Calculated properties

compound	symmetry	theory	result	measured
wurtzite GaAs	P63mc	r²SCAN	ρ$_{calc}$ 5.28 g/cm^3; E$_{hull}$ (compound itself excluded from the hull) 11 meV per atom; E$_{coh}$ 3.30 eV/atom	GaAs (F-43m): density 5.31 g/cm³ (crystalline); GaAs (ZnS type, F-43m): cohesive energy 146 kcal/mol (atomization enthalpy at 298 K, thermochemical cycle)
RbK₂PrV₂O₈	#164	r²SCAN	ρ$_{calc}$ 3.59 g/cm^3; E$_{hull}$ (compound itself excluded from the hull) 22 meV per atom	-
wurtzite AlP	-	r2SCAN+rVV10	ρ$_{calc}$ 2.35 g/cm^3; E$_{hull}$ (compound itself excluded from the hull) -556 meV per atom; E$_{coh}$ 4.37 eV/atom	AlP (F-43m): cohesive energy 4.26 eV per atom; AlP (sphalerite, F-43m): density 2.36 g/cm³ (X-ray density)
W4BeB4	Amm2	r²SCAN	ρ$_{calc}$ 14.45 g/cm^3; E$_{hull}$ (compound itself excluded from the hull) 19 meV per atom; E$_{coh}$ 7.07 eV/atom; Fermi-level density of states 0.35 per eV per atom	-
Ta$_{2}$Co$_{3}$Al	P6$_{3}$/mmc, no. 194	r²SCAN	ρ$_{calc}$ 11.86 g/cm^3; E$_{hull}$ (compound itself excluded from the hull) 156 meV per atom; E$_{coh}$ 5.86 eV/atom; Fermi-level density of states 0.74 per eV per atom	-
ZrPdCuAu	Pmn21	r²SCAN	ρ$_{calc}$ 11.73 g/cm^3; E$_{coh}$ 4.82 eV/atom; Fermi-level density of states 0.461 per eV per atom	-
Bi$_{2}$Zn$_{3}$B$_{7}$N$_{7}$	P3, no. 143	r²SCAN	ρ$_{calc}$ 3.13 g/cm^3; E$_{hull}$ (compound itself excluded from the hull) 103 meV per atom; E$_{coh}$ 5.43 eV/atom	-
BaTa$_{7}$Ru$_{4}$	P4/nmm, no. 129	r²SCAN	ρ$_{calc}$ 12.37 g/cm^3; E$_{coh}$ 7.08 eV/atom; Fermi-level density of states 0.628 per eV per atom	-
Au$_{5}$Zn	C2/m, no. 12	r²SCAN	ρ$_{calc}$ 17.16 g/cm^3; Fermi-level density of states 0.276 per eV per atom	-
Li2RhBi	F-43m	r2SCAN+rVV10	ρ$_{calc}$ 8.38 g/cm^3; E$_{hull}$ (compound itself excluded from the hull) 74 meV per atom; E$_{coh}$ 3.29 eV/atom; Fermi-level density of states 0.46 per eV per atom	-
TaVMo$_{4}$	Cmmm, no. 65	r²SCAN	ρ$_{calc}$ 10.94 g/cm^3; E$_{hull}$ (compound itself excluded from the hull) 24 meV per atom; E$_{coh}$ 5.99 eV/atom; Fermi-level density of states 0.44 per eV per atom	-
BaTi$_{10}$Tc$_{8}$Ge$_{2}$	P4/mmm, no. 123	r²SCAN	ρ$_{calc}$ 7.11 g/cm^3; E$_{hull}$ (compound itself excluded from the hull) 22 meV per atom; E$_{coh}$ 5.65 eV/atom; Fermi-level density of states 0.77 per eV per atom	-